The (Ta_Hf–Al_Hf) defect complex in baddeleyite-type HfO2 (charge +1, spin 1/2, about C1 symmetry, nucleus: O with 3 Hf at 2.03 to 2.16 Å, 2.76 Å from the atom with the most spin) was studied in DFT-HSE06 (remark: a lower, rearranged state exists), where its isotropic part of the ¹⁷O hyperfine tensor equals -8.43 MHz, its ¹⁷O anisotropic HFCC A_aniso (A∥ = A_iso + 2A_aniso) equals -7.02 MHz, its nuclear quadrupole coupling constant of ¹⁷O equals 1.30 MHz, its η_EFG equals 0.68, its Voronoi atomic spin population ρ equals 0.038 electrons and its PAW-sphere s spin population of the atom equals 0.001 electrons.
Within r²SCAN on HSE06 geometries, a Zn_La center in hexagonal La2O3 (space group P-3m1, No. 164) (charge 0, spin 1/2, about Cs symmetry, nucleus: O with 4 La at 2.38 to 2.46 Å, 2.97 Å from the atom with the most spin, mean of 2 alike) (remark: a lower, rearranged state exists; in a test radical the isotropic part was over 25% off the all-electron value) is found to have an isotropic part of the ¹⁷O hyperfine tensor of -4.01 MHz and a ¹⁷O anisotropic HFCC A_aniso (A∥ = A_iso + 2A_aniso) of -5.23 MHz.